We ran LAK on the (11-20) surface of PbHgS2 [R3m] (8.2 Å film) and found that its valence band maximum below the vacuum level is 5.41 eV. We ran DFT (LDA) on Mg3Ag5 [C222] and found that its formation energy per atom is -0.22 eV/atom. We ran SevenNet-0 (machine-learned potential) on spinel zinc indate [Fd3̄m] and found that its longitudinal wave speed cL in a polycrystal is 5.566 km s⁻¹, its transverse elastic wave velocity in the polycrystal is 2.730 km s⁻¹ and its Debye characteristic temperature from elastic data is 385.7 K. We ran DFT (PBEsol) on a (101)-oriented slab of CuO (copper monoxide) (thickness ≈ 10 Å) and found that its workfunction is 5.15 eV. We ran DFT (PBE) on Sc₃InO₆ (scandium indium oxide) [R3] and found that its polycrystalline shear modulus in the Voigt-Reuss-Hill approximation is 73.85 GPa, its Young's modulus E in the Hill approximation is 193.2 GPa, its highest Gamma-point phonon wavenumber of the calculated cell is 613.0 cm-1, its excess enthalpy over a mechanical mixture of R3̄c In₂O₃ and R3̄c Sc₂O₃ is 11.90 meV per atom, its Poisson's ratio (Hill) is 0.308 and its longitudinal wave speed cL in a polycrystal is 7.532 km s⁻¹. When CoIrNi₂Si₈ (cobalt iridium nickel silicide) [R3̄m] is calculated with DFT (PBEsol), the Debye characteristic temperature from elastic data is 457.0 K. When InPb₄Te₅ (indium lead telluride) [I4/mmm] is calculated with PET-MAD-S 1.6 (machine-learned potential), the atomic volume is 34.4 Å³ per atom. When a neutral Sb vacancy defect in Na₂Mn₂AsSb [P4mm] (24-atom supercell, elemental reference states) is calculated with AM05 (remark: doubtful: it includes the strain energy of another functional's geometry), the defect formation enthalpy ΔHf is 2.91 eV. We ran revTPSS on Cs₃Mg₃Br₅Cl₄ [P1̄] (remark: doubtful: it includes the strain energy of another functional's geometry) and found that its formation energy per atom is -1.90 eV/atom. We ran PET-OMat-S (machine-learned potential) on a substitutional Si impurity at the In site (site 3 of 3) in In₃Ga₃PAs₅ [R3] (site fraction 1/12) and found that its substitution energy is 0.32 eV. We ran DFT (PBEsol) on a (112̄0)-oriented surface of YScO₃ (yttrium orthoscandate) [P3m1] (5.3 Å slab) and found that its valence band maximum below the vacuum level is 4.36 eV. When the (001) surface of Li4PH [I41/a] (15.1 Å film) is calculated with MS2 (remark: doubtful: it includes the strain energy of another functional's geometry), the surface energy per unit area is 0.73 J m⁻².